Computed values

Within rSCAN, ordered InScSe1.5Te1.5 in Imm2 (remark: doubtful: it includes the strain energy of another functional's geometry) is found to have a formation energy of -0.90 eV/atom.